First-principles data

Formula, Space group, Case, Method, Remark, Result
Rb2Se5Si2, "C2/c, no. 15", "Br dopant on a Se site (Br_Se) (site 2 of 6), 1 in 20", PBEsol+D3(BJ), -, net spin magnetization integrated over the cell 1 μB; maximum site-projected spin moment 0.204 μB
(11-20)-oriented Br6HgRbSc surface, "P312, no. 149", 14.1 Å film, r2SCAN+D3(BJ), -, calculated minimum direct band gap 2.620 eV
NiPt9Sc2, "P4/mmm, no. 123", "Co dopant on a Pt site (Co_Pt) (site 1 of 4), 1 in 18", DFT-r2SCAN, doubtful, net spin magnetization integrated over the cell 6.313 μB
(111)-oriented Ge3Pu surface, "Pm-3m, no. 221", 4.8 Å film, DFT-r2SCAN, not the ground state; doubtful, electronic density of states near the Fermi level (within about 0.2 eV) 0.896 states/eV per atom
HfZr2TiS8, P2, "sheet, 2 layers", mBEEF, -, E_vac − E_CBM 5.7 eV
wurtzite-derived Mg2N3P, -, "Re dopant on a Mg site (Re_Mg), 1 in 16", DFT-PBEsol, doubtful: two programs disagree under PBEsol, maximum site-projected spin moment 1.363 μB
B2 RuV, "Pm-3m, no. 221", "Si dopant on a vanadium site (Si_V), 1 in 16", r2SCAN+SOC, -, electronic density of states near the Fermi level (within about 0.4 eV) 1.331 states/eV per atom
BeLi2Sn, "F-43m, no. 216", -, DFT-r2SCAN, -, volume per atom 15 A^3/atom
NiTi3, "Pm-3n, no. 223", "Zn dopant on a Ni site (Zn_Ni), 1 in 8", DFT-HSE06, -, electronic density of states near the Fermi level (within about 0.4 eV) 0.760 states/eV per atom
(001)-oriented indium(III) antimonide surface, "P42/mnm, no. 136", 11.6 Å film, DFT (LDA), doubtful: it includes the strain energy of another functional's geometry, surface energy per unit area 0.4 J m-2
Mn3Fe2Si3, P63/mcm, -, TPSS, -, electronic density of states near the Fermi level (within about 0.4 eV) 0.714 states/eV per atom; spin polarisation in the vicinity of the Fermi level -40.44 %; maximum site-projected spin moment 2.880 μB
(11-20)-oriented AgLaPb surface, "P63mc, no. 186", 4.9 Å film, PET-OMat-S (machine-learned potential), -, surface energy per unit area 0.8 J m-2